First-principles data

compound; symmetry; system; theory; remark; result
nickel silicide NiSi2; -; B step edge (close-packed, triangular microfacet) on the (111) face, CaF2 structure type, without reconstruction, one-layer-tall step; r2SCAN+rVV10 on rescaled PBEsol geometries; "this method missed its lab check; not converged with the slab's thickness or the k-mesh"; step formation energy per length (extrapolated to an isolated step from terraces 4.4 to 14.3 Å wide) 96.3 meV/Å
Rh; Fm-3m; step along [1-10] on the (110) surface, unreconstructed, one layer high; LDA on rescaled PBEsol geometries; "the same calculation in r2SCAN+rVV10 missed its lab check; not converged with the slab's thickness or the k-mesh"; step formation energy per length (extrapolated to an isolated step from terraces 5.7 to 13.2 Å wide) -0.9 meV/Å
CoSi2; -; B step (close-packed, with a triangular microfacet) on the (111) surface, fluorite structure, unreconstructed, one layer high; LDA on rescaled PBEsol geometries; the same calculation in r2SCAN+rVV10 missed its lab check; step formation energy per length (extrapolated to an isolated step from terraces 4.3 to 14.1 Å wide) 179.5 meV/Å